reaction Al(CH3)2Cl(g) + SiH2Cl2(g) → Al(SiHCl2)(CH3)2(g) + HCl(g) by ωB97M-V//ωB97X-D3(BJ) (remark: not checked against measurements) → reaction enthalpy at 298 K 171.9 kJ/mol, Gibbs energy of reaction at 100 °C and 1 bar 172.1 kJ/mol, Gibbs energy of reaction at 200 °C and 1 bar 173.1 kJ/mol, Gibbs energy of reaction at 300 °C and 1 bar 174.0 kJ/mol, Gibbs energy of reaction at 400 °C and 1 bar 174.9 kJ/mol
gas-phase reaction GeMe3(nPr) → GeHMe3 + propene by PBE0-D3(BJ) (remark: not checked against measurements) → reaction enthalpy at 298 K 115.0 kJ/mol, reaction entropy at 298 K and 1 bar 161 J/(mol K)
gas-phase reaction Sc(Me-amd)Cp2 → Sc(CH3NC(CH2)NCH3)Cp + CpH, Me-amd: N,N'-dimethylacetamidinate by r2SCAN+rVV10//PBE0-D3(BJ) (remark: not checked against measurements) → reaction enthalpy at 298 K 303.4 kJ/mol
the gas-phase reaction Si(CH3)3(OC(CH3)(CHC(CH3)(O))) → Si(CH3)3(OH) + CH3C(O)CHCCH2 by ωB97M(2)//PBE0-D3(BJ) (remark: not checked against measurements) → reaction enthalpy at 298 K 126.8 kJ/mol
the gas-phase protolysis Ir(Me-amd)(CO)2 + N2H4 → Ir(NH2NH)(CO)2 + HMe-amd, HMe-amd: N,N'-dimethylacetamidine, Me-amd: N,N'-dimethylacetamidinate by PBE0-D3(BJ)//ωB97X-D3(BJ) (remark: the same calculation in ωB97M-V missed its lab check on transition metals' reaction enthalpies) → reaction enthalpy at 298 K 57.4 kJ/mol
gas-phase reaction MoOF4 → MoF4 + O by RPBE//PBE0-D3(BJ) (remark: not checked against measurements) → reaction enthalpy at 298 K 613.1 kJ/mol
gas-phase reaction Te(iPr)2 → TeH(iPr) + propene by ωB97M-V//PBE0-D3(BJ) (remark: not checked against measurements) → reaction enthalpy at 298 K 88.6 kJ/mol, Gibbs energy of reaction at 298 K and 1 bar 32 kJ/mol, Gibbs energy of reaction at 500 K and 1 bar -8 kJ/mol, Gibbs energy of reaction at 700 K and 1 bar -48 kJ/mol
the gas-phase reaction AlH2(Me-amd) → AlH(CH3NC(CH2)NCH3) + H2, Me-amd: N,N'-dimethylacetamidinate by r2SCAN-D4//PBE0-D3(BJ) (remark: the same calculation in ωB97M-V missed its lab check) → reaction enthalpy at 298 K 157.4 kJ/mol
the gas-phase reaction Al(CH3O)I2 → Al(CH3O)I + I by ωB97M(2)//PBE0-D3(BJ) (remark: not checked against measurements) → reaction enthalpy at 298 K 334.4 kJ/mol
gas-phase reaction RhCp(cod) + H2 → RhH(cod) + CpH, cod: 1,5-cyclooctadiene by ωB97M-V//PBE0-D3(BJ) (remark: not checked against measurements) → reaction enthalpy at 298 K 205.9 kJ/mol, Gibbs energy of reaction at 298 K and 1 bar 187 kJ/mol, Gibbs energy of reaction at 500 K and 1 bar 173 kJ/mol, Gibbs energy of reaction at 700 K and 1 bar 161 kJ/mol
gas-phase reaction Al(CH3)BrCl → Al(CH3)Br + Cl by ωB97M(2)//PBE0-D3(BJ) (remark: not checked against measurements) → reaction enthalpy at 298 K 493.7 kJ/mol
gas-phase reaction ZnH(OMe) → Zn + MeOH by ωB97M(2)//PBE0-D3(BJ) (remark: not checked against measurements) → reaction enthalpy at 298 K 26.1 kJ/mol
the gas-phase reaction TaF4(NEtMe) → TaHF4 + MeN=CHMe by CCSD(T)//PBE0-D3(BJ) (remark: not checked against measurements) → reaction enthalpy at 298 K 201.7 kJ/mol
gas-phase reaction Ge(OiPr)4 + HF → GeF(OiPr)3 + iPrOH by ωB97M-V//PBE0-D3(BJ) (remark: not checked against measurements) → reaction enthalpy at 298 K -18.2 kJ/mol, Gibbs energy of reaction at 298 K and 1 bar -36 kJ/mol, Gibbs energy of reaction at 500 K and 1 bar -50 kJ/mol, Gibbs energy of reaction at 700 K and 1 bar -63 kJ/mol
gas-phase reaction MoO2Br2 + cyclo[OSiH2OSiH2] → MoO2(OSiH2OSiH2Br)Br, second reactant: a molecular model of a siloxane ring of two Si; surface modeled: silica by CCSD(T)//ωB97X-D3(BJ) (remark: not checked against measurements) → reaction enthalpy at 298 K -109.9 kJ/mol
gas-phase ligand exchange between NbF5 and SiH(CH3)3 to form NbHF4 and SiF(CH3)3 by ωB97M-V//ωB97X-D3(BJ) (remark: not checked against measurements) → reaction enthalpy at 298 K 2.8 kJ/mol, Gibbs energy of reaction at 100 °C and 1 bar -1.2 kJ/mol, Gibbs energy of reaction at 200 °C and 1 bar -2.5 kJ/mol, Gibbs energy of reaction at 300 °C and 1 bar -3.8 kJ/mol, Gibbs energy of reaction at 400 °C and 1 bar -5.2 kJ/mol